* ReCoB (#62): RPBE (remark: not checked against measurements; the lattice has imaginary phonons at 295 K in one or more functionals) ballistic conductance per unit area across the (001) plane 0.454 ×10¹⁵ S/m², ballistic conductance per unit area across the (100) plane 0.379 ×10¹⁵ S/m², ballistic conductance per unit area across the (010) plane 0.720 ×10¹⁵ S/m², ballistic conductance per unit area across the (110) plane 0.648 ×10¹⁵ S/m², ballistic conductance per unit area across the (101) plane 0.415 ×10¹⁵ S/m², ballistic conductance per unit area across the (011) plane 0.670 ×10¹⁵ S/m²